{"formula": "adsorbed SiH3 on bare Co(0001)", "case": "molecular adsorbate, areal density 1.19 nm⁻²", "xc": "r2SCAN+rVV10", "net Bader charge on the adsorbate [e]": -0.06, "work function change on adsorption [eV]": -0.39, "magnitude of the adsorbate's Hirshfeld spin moment [μB]": 0.06}
{"formula": "an isolated pair of neutral Ge atoms", "case": "lowest electronic state found, head-on collision, by centre-of-mass energy", "xc": "scalar-relativistic LDA", "remark": "not checked against measurements", "distance of closest approach (at 1 eV) [Å]": 1.665, "distance of closest approach (at 3 eV) [Å]": 1.593, "distance of closest approach (at 10 eV) [Å]": 1.443, "distance of closest approach (at 30 eV) [Å]": 1.243, "distance of closest approach (at 100 eV) [Å]": 1.000, "distance of closest approach (at 300 eV) [Å]": 0.796}
{"formula": "beta-MoSi2", "sg": "P6222", "case": "interstitial Ta, in the growth that favours it most, with chemical potentials relative to the elements of -0.81 eV for Ta", "xc": "r2SCAN with HSE06 band edges", "remark": "an unsure finite-size correction; a lower state may be missing; not checked against measurements", "formation energy with Fermi level at valence band top (charge +3) [eV]": 9.40, "formation energy with Fermi level at valence band top (charge +2) [eV]": 9.35, "formation energy with Fermi level at valence band top (charge 0) [eV]": 9.34}
{"formula": "polar orthorhombic (Pca21) Hf0.5Zr0.5O2 with Cr on 18.8% of the cation sites and compensating vacancies on 4.69% of the O sites", "case": "stress-free, one quasi-random Hf13Zr13Cr6O61 cell, single domain, axis 1 the long one and 3 along the polarization as counted from fluorite", "xc": "GGA-PBEsol", "remark": "not checked against measurements", "elastic constant C11 [GPa]": 267, "elastic constant C22 [GPa]": 334, "elastic constant C33 [GPa]": 310, "elastic constant C23 [GPa]": 102, "elastic constant C13 [GPa]": 80, "elastic constant C12 [GPa]": 110}
{"formula": "freestanding (001)-oriented monoclinic Hf0.5Zr0.5O2 (P21/c) thin film with a thickness of 4 cation layers", "case": "alternate-plane Hf/Zr ordering, with in-plane lattice relaxation, areas of the bulk-truncated slab, bare surfaces", "xc": "LDA on r2SCAN+rVV10 geometries", "remark": "not checked against measurements", "energy of the crystal that it was cut from relative to the bulk monoclinic (P21/c) phase [meV per cation]": 0.3}
{"formula": "amorphous In-Ga-Zn oxide (In:Ga:Zn = 1:3:6)", "case": "H atom (neighbours Zn at 1.61 Å (which has 3 O), Zn at 1.65 Å (3 O); nearest O at 2.55 and 2.65 Å) at interstitial H (charge -1; as H on metal; nearest metals Zn at 1.6 Å, Zn at 1.6 Å, In at 2.7 Å, Zn at 3.1 Å and Zn at 3.2 Å)", "xc": "LAK on r2SCAN geometries", "remark": "such values missed their lab check, which had only other elements; a learned potential made the glass; usually not the lowest form at this charge; includes a lasting rearrangement of the glass", "quadrupole coupling C_Q of ²H [MHz]": 0.077, "field-gradient asymmetry η": 0.37}
{"formula": "gaseous SiClI3⁺", "case": "doublet, rearranged, cation of: chlorotriiodosilane", "xc": "ωB97X-D3(BJ)", "lowest Hirshfeld spin population on one I atom": -0.01, "highest Hirshfeld spin population on one I atom": 0.50}
{"formula": "interstitial oxygen in amorphous indium gallium zinc oxide (In:Ga:Zn = 2:3:1)", "case": "at a site where it rests at charge 0 as a peroxide ion, with O bonded to Ga at 1.93 Å, In at 2.18 Å, In at 2.41 Å, and O bonded to Ga at 2.04 Å, Ga at 2.25 Å, Fermi level at the conduction band minimum, against ½O2", "xc": "HISS", "remark": "a learned potential made the glass; not checked against measurements, and a related check on crystals missed; a single hole may be bound too weakly; one site in one model", "formation energy (charge -1) [eV]": -0.17}
{"formula": "gaseous Fe(CO)2(NO)", "case": "name: dicarbonyl(nitrosyl)iron", "xc": "PBE0-D3(BJ)//ωB97X-D3(BJ)", "remark": "not checked against measurements", "vertical ionization energy [eV]": 7.79, "adiabatic ionization energy [eV]": 7.28, "vertical electron affinity [eV]": 1.47}
{"formula": "isolated ZrO2(111) slab of 5 cation planes built from the cubic P-43m phase", "case": "at +1.5% biaxial strain, bare, held to its symmetry", "xc": "r2SCAN+rVV10", "remark": "not checked against measurements; keeps its phase only while its symmetry is held", "mean bond length of O bound to 3 cations (at the face with the lower vacuum level) [Å]": 2.25, "mean Bader charge of O bound to 3 cations (at the face with the lower vacuum level) [e]": -1.34, "mean bond length of O bound to 4 cations (at the face with the lower vacuum level) [Å]": 2.21, "mean Bader charge of O bound to 4 cations (at the face with the lower vacuum level) [e]": -1.34}
{"formula": "ZrO2:(Y,Ta) in the polar Pca2₁ phase, on 12.5% and 12.5% of cation sites respectively", "case": "zero stress, single Zr24Y4Ta4O64 SQS, single domain, axis 1 ∥ long axis, axis 3 ∥ P (fluorite reference)", "xc": "HSE06 hybrid DFT", "remark": "not checked against measurements", "piezoelectric constant d33 [pm/V]": -2.4, "piezoelectric constant d31 [pm/V]": -8.1, "piezoelectric constant d32 [pm/V]": -2.2, "piezoelectric constant d15 [pm/V]": -5.9, "piezoelectric constant d24 [pm/V]": 7.6, "piezoelectric constant d33,f of a clamped film (along c) [pm/V]": -4.72}
{"formula": "amorphous Ta2O5 with 4.7 OH per nm²", "case": "reaction O-H* + Ru(tmm)(CO)3 → O-Ru(CO)3(tmm·H)* (Ru(tmm)(CO)3 = tricarbonyl(trimethylenemethane)ruthenium) at a full inhibitor layer of butanethiol (bound by BuSH + OH* → C4H9S* + H2O; 3.1 per nm²), less one molecule per cell,, 1.27 nm² cell, gas at 10 Pa", "xc": "transition-state theory on optB88-vdW//r2SCAN+rVV10", "remark": "not checked against measurements; an unconfirmed saddle; one patch of a glass that a learned potential made; the product can fall back, so it assumes a further step that takes 1 s; the slab has a lower form; with estimated vibrations", "log10 of the net rate per site in s⁻¹, ignoring competing reactions (150 °C)": -1.5, "log10 of the net rate per site in s⁻¹, ignoring competing reactions (250 °C)": -3.6, "log10 of the net rate per site in s⁻¹, ignoring competing reactions (350 °C)": -5.3}
{"formula": "the gas-phase ion-pair formation e⁻ + CH2FCF3 → CF3CH2⁺ (rearranged) + F⁻ + e⁻", "case": "parent molecule: 1,1,1,2-tetrafluoroethane", "xc": "ωB97M-V//ωB97X-D3(BJ)", "remark": "not checked against measurements", "thermochemical threshold energy at 0 K [eV]": 10.25}
{"formula": "pair of neutral Sn and W atoms in vacuum", "case": "lowest electronic state found, relative to the separated-atom limit", "xc": "scalar-relativistic Hartree-Fock", "remark": "not checked against measurements; lacks spin-orbit coupling, which matters here", "interaction energy (1.1 Å apart) [eV]": 189.2, "interaction energy (1.2 Å apart) [eV]": 126.4, "interaction energy (1.3 Å apart) [eV]": 85.21, "interaction energy (1.4 Å apart) [eV]": 57.96, "interaction energy (1.5 Å apart) [eV]": 39.19, "interaction energy (1.6 Å apart) [eV]": 26.35}
{"formula": "wurtzite AlN", "case": "W(i)", "xc": "DD-RSH-CAM", "remark": "a lower state may be missing; the guest may have taken a host atom's site; spin-orbit coupling matters here, and is left out; less sure for a partly filled d or f shell; a charge may not be stable; an unsure finite-size correction; this method missed its lab check", "transition level above valence band (+6/+5) [eV]": 0.16, "transition level below conduction band (+6/+5) [eV]": 6.24}
{"formula": "Ni_Cu in Cu(110) (site depth 2.5 Å)", "xc": "RPBE on rescaled rev-vdW-DF2 geometries", "remark": "the same calculation in rev-vdW-DF2 missed its lab check on pure metals", "substitution energy (Ni taken from ferromagnetic solid Ni, Cu returned to solid Cu) [eV]": 0.04, "segregation energy (from the like site 3.7 Å deep, negative if this site is favored) [eV]": 0.07}
{"formula": "N_O defect in amorphous In2O3", "case": "fourfold oxygen site, In–O bonds of 2.06, 2.08, 2.19 and 2.24 Å before substitution, εF at the CBM, ½N2 and ½O2 as references", "xc": "HSE06 hybrid DFT", "remark": "a learned potential made the glass; not checked against measurements, and a related check on crystals missed; one site in one model", "formation energy (charge +1) [eV]": 5.49, "formation energy (charge -1) [eV]": 4.45}
{"formula": "β-Si3N4(0001) with 6.0 NH2 and 6.0 NH per nm²", "case": "etch step (*N)SiF3 + H2O(g) → *NH + SiF3(OH)(g) (H2O breaking the last Si-N back bond; once the site has reacted with 2 HF; the site also has a dative bond), 1.50 nm² cell", "xc": "r2SCAN+rVV10", "remark": "the reference surface relaxed to a lower form", "zero-point correction to the activation barrier (from the adsorbed state) [eV]": -0.07, "zero-point correction to the transition-state energy (relative to the separated reactants) [eV]": 0.03, "zero-point correction to the adsorption energy before reaction [eV]": 0.1, "zero-point correction to the reaction energy (from the separated reactants to the separated products) [eV]": 0.06}
{"formula": "the gas-phase reaction CH3F → CH2F + H", "xc": "rev-vdW-DF2//PBE0-D3(BJ)", "remark": "not checked against measurements", "reaction enthalpy at 298 K [kJ/mol]": 416.3}
{"formula": "polar orthorhombic (Pca21) ZrO2 with In on 6.25% of the cation sites and compensating vacancies on 1.56% of the O sites", "case": "(111) film at -2% biaxial strain, one quasi-random Zr30In2O63 cell, single domain, axis 1 the long one and 3 along the polarization as counted from fluorite", "xc": "r2SCAN+rVV10", "clamped-ion piezoelectric constant e33 [C/m²]": 0.62, "internal-strain part of the piezoelectric constant e33 [C/m²]": -2.51, "clamped-ion elastic constant C33 [GPa]": 443}
{"formula": "an isolated pair of neutral C and K atoms", "case": "lowest electronic state found, relative to the separate atoms", "xc": "scalar-relativistic CCSD(T)", "remark": "not checked against measurements", "interaction energy (0.1 Å apart) [eV]": 8560.4, "interaction energy (0.125 Å apart) [eV]": 6026.1, "interaction energy (0.15 Å apart) [eV]": 4466.6, "interaction energy (0.2 Å apart) [eV]": 2684.8, "interaction energy (0.25 Å apart) [eV]": 1715.6, "interaction energy (0.3 Å apart) [eV]": 1142.5}
{"formula": "clean Si(001)-(2×1)", "case": "reaction SbH3(g) → SbH2* + H* (dissociative adsorption) at the two atoms of one dimer (bare Si and bare Si), 2.36 nm² slab cell", "xc": "RPBE//r2SCAN+rVV10", "remark": "not checked against measurements", "adsorption energy before reaction (negative if bound) [eV]": -0.36, "reaction energy (from the separated reactants to the product) [eV]": -1.98}
{"formula": "the gas-phase dissociative ionization e⁻ + SnMe2(vinyl) → SnMe2⁺ + C2H3 + 2 e⁻", "xc": "ωB97M-V//ωB97X-D3(BJ)", "remark": "not checked against measurements", "thermochemical threshold energy at 0 K [eV]": 9.67}
{"formula": "amorphous In-Ga-Zn-O (In:Ga:Zn = 3:1:2)", "case": "O atom (bonded to 2 In and 2 Zn; to 3 In and 1 Zn without the defect; 2.55 Å from the defect) at interstitial H (charge -1; as H on metal; nearest metals In at 1.8 Å, In at 2.1 Å, Zn at 2.6 Å, Ga at 3.1 Å and In at 3.2 Å)", "xc": "HSE06 on r2SCAN geometries", "remark": "such values missed their lab check; a learned potential made the glass; usually not the lowest form at this charge", "quadrupole coupling C_Q of ¹⁷O [MHz]": -3.39}
{"formula": "the gas-phase reaction SiI3N(CH3)2 → SiIN(CH3)2 + I2", "xc": "r2SCAN-D4//PBE0-D3(BJ)", "remark": "the same calculation in ωB97M-V missed its lab check on main-group barriers; the saddle lies below the separated products; the program warned about an electronic state", "activation enthalpy at 298 K (one step) [kJ/mol]": 235.1}
{"formula": "wurtzite GaN with Mg on 4.17% of the cation sites and Nb on 2.08% of the cation sites", "case": "stress-free, one quasi-random Ga45Mg2NbN48 cell, lowest unconstrained path found for polarization reversal in 48 formula units", "xc": "r2SCAN+rVV10", "volume per cation site (at the transition state) [Å³]": 23.36, "c/a ratio (at the transition state)": 1.634, "calculated band gap (at the transition state) [eV]": 2.20}
{"formula": "the reaction PF3* → PF2* + F* on Ru/Si-terminated CsCl-type RuSi(110)", "xc": "r2SCAN+rVV10//rev-vdW-DF2", "remark": "the same calculation in rev-vdW-DF2 missed its lab check", "activation barrier from the adsorbed reactant [eV]": 1.37, "energy of the transition state relative to the gas-phase reactant [eV]": -0.52}
{"formula": "gas-phase dissociative electron attachment e⁻ + AlCl2(OiPr) → AlCl(OiPr) + Cl⁻", "xc": "r2SCAN-D4//ωB97X-D3(BJ)", "remark": "not checked against measurements", "thermochemical threshold energy at 0 K [eV]": 1.38}
{"formula": "alpha-Ga2O3", "sg": "R-3c, #167", "case": "Ta(Ga), defects of charge +2 at 1×10²⁰ cm⁻³, no scattering by free electrons or holes, mean over crystal directions", "xc": "r2SCAN + T-matrix and Boltzmann transport", "remark": "this method missed its lab check on dopants that give free carriers; the defect's scattering is probably a little low", "reduction of the lattice thermal conductivity at 300 K [%]": 20, "added thermal resistivity at 300 K [m K/kW]": 15}
{"formula": "gaseous GeCl2(py)", "case": "name: dichloro(pyridine)germanium", "xc": "ωB97M-V//ωB97X-D3(BJ)", "Cl 3p share of the orbital emptied by vertical ionization [%]": 40, "Ge 4s share of the orbital emptied by vertical ionization [%]": 28, "Ge 4p share of the orbital emptied by vertical ionization [%]": 24, "root-mean-square radius of the orbital emptied by vertical ionization [Å]": 2.0}
{"formula": "WSe2–MoSe2 bilayer stacked AbA–CbC with the upper MoSe2 layer rotated in plane by 180°", "case": "registry given bottom first, anions in caps, strained to a shared lattice constant a, symmetric dual-gate FET doping, electronic T = 300 K, frozen ions", "xc": "rev-vdW-DF2", "remark": "not checked against measurements", "share of the carriers on layer 1 from the bottom with 3×10¹³ holes per cm²": 0.63, "share of the carriers on layer 2 from the bottom with 3×10¹³ holes per cm²": 0.37, "share of the carriers on layer 1 from the bottom with 1×10¹³ holes per cm²": 0.67, "share of the carriers on layer 2 from the bottom with 1×10¹³ holes per cm²": 0.33, "share of the carriers on layer 1 from the bottom with 0.3×10¹³ holes per cm²": 0.71, "share of the carriers on layer 2 from the bottom with 0.3×10¹³ holes per cm²": 0.29}
{"formula": "surface reaction SiI(ads) → I(ads) + Si(ads) on Mo(110)", "xc": "optB88-vdW//rev-vdW-DF2", "remark": "the same calculation in rev-vdW-DF2 missed its lab check; the saddle is mainly another motion than the bond's breaking", "activation barrier from the adsorbed reactant [eV]": 0.14}